Computed values

When the complex formed by a tantalum-on-zirconium substitution and an aluminum-on-zirconium substitution in baddeleyite (O₂Zr) is calculated with r2SCAN, the energy of the lowest-lying structure found with net charge 0 and pair distance 4.56 Å, referenced to the closest pair is 0.22 eV.
When the complex formed by an oxygen vacancy and a fluorine-on-oxygen substitution in baddeleyite-type HfO₂ is calculated with r2SCAN, the energy of the lowest-lying structure found with net charge +3 and pair distance 3.95 Å, referenced to the closest pair is -0.11 eV, the energy of the lowest-lying structure found with net charge +3 and pair distance 3.99 Å, referenced to the closest pair is -0.15 eV, the energy of the lowest-lying structure found with net charge +3 and pair distance 4.76 Å, referenced to the closest pair is 0.01 eV and the energy of the lowest-lying structure found with net charge +3 and pair distance 4.99 Å, referenced to the closest pair is 0.00 eV.
When the complex formed by a phosphorus-on-silicon substitution and a nitrogen-on-carbon substitution in zinc-blende CSi is calculated with r2SCAN, the energy of the lowest-lying structure found with net charge +2 and pair distance 3.61 Å, referenced to the closest pair is -0.72 eV.
When Hf on Al's site next to Zn on Al's site in wurtzite AlN (P63mc) is calculated with r2SCAN, the energy of the lowest-lying structure found with net charge 0 and pair distance 4.37 Å, referenced to the closest pair is 0.23 eV.
When the complex formed by an yttrium-on-aluminum substitution and a nitrogen-on-oxygen substitution in α-Al₂O₃ (R3̄c) is calculated with r2SCAN, the energy of the lowest-lying structure found with net charge -1 and pair distance 3.22 Å, referenced to the closest pair is -0.46 eV, the energy of the lowest-lying structure found with net charge -1 and pair distance 3.43 Å, referenced to the closest pair is -0.62 eV, the energy of the lowest-lying structure found with net charge -1 and pair distance 3.56 Å, referenced to the closest pair is -0.20 eV, the energy of the lowest-lying structure found with net charge -1 and pair distance 3.86 Å, referenced to the closest pair is -0.15 eV, the energy of the lowest-lying structure found with net charge -1 and pair distance 4.16 Å, referenced to the closest pair is -0.04 eV and the energy of the lowest-lying structure found with net charge -1 and pair distance 4.33 Å, referenced to the closest pair is -0.18 eV.
We ran r2SCAN on the complex formed by a tellurium-on-arsenic substitution and a boron-on-gallium substitution in zinc-blende AsGa (F4̄3m) and found that its energy of the lowest-lying structure found with net charge +1 and pair distance 4.7 Å, referenced to the closest pair is 0.03 eV.
When the complex formed by a silicon-on-gallium substitution and a sulfur-on-nitrogen substitution in wurtzite GaN (P6₃mc) is calculated with r2SCAN, the energy of the lowest-lying structure found with net charge +2 and pair distance 3.23 Å, referenced to the closest pair is -0.16 eV, the energy of the lowest-lying structure found with net charge +2 and pair distance 3.73 Å, referenced to the closest pair is -0.34 eV, the energy of the lowest-lying structure found with net charge +2 and pair distance 3.74 Å, referenced to the closest pair is -0.37 eV and the energy of the lowest-lying structure found with net charge +2 and pair distance 4.54 Å, referenced to the closest pair is -0.48 eV.
We ran r2SCAN on the complex formed by a fluorine-on-oxygen substitution and a silver-on-zinc substitution in wurtzite OZn (P6₃mc) and found that its energy of the lowest-lying structure found with net charge 0 and pair distance 3.23 Å, referenced to the closest pair is 0.54 eV, its energy of the lowest-lying structure found with net charge 0 and pair distance 3.79 Å, referenced to the closest pair is 0.54 eV and its energy of the lowest-lying structure found with net charge 0 and pair distance 4.57 Å, referenced to the closest pair is 0.49 eV.
When Be on Al's site next to O on As's site in zinc-blende AlAs (F-43m) is calculated with r2SCAN, the energy of the lowest-lying structure found with net charge 0 and pair distance 4.71 Å, referenced to the closest pair is 0.74 eV.
We ran r2SCAN on a vacancy of S next to a vacancy of S in 2H-MoS2 (P63/mmc) and found that its energy of the lowest-lying structure found with net charge 0 and pair distance 4.44 Å, referenced to the closest pair is 0.13 eV and its energy of the lowest-lying structure found with net charge 0 and pair distance 4.77 Å, referenced to the closest pair is 0.08 eV.
We ran r2SCAN on F on O's site next to S on O's site in β-Ga2O3 (C2/m) and found that its energy of the lowest-lying structure found with net charge +1 and pair distance 3.92 Å, referenced to the closest pair is 0.15 eV.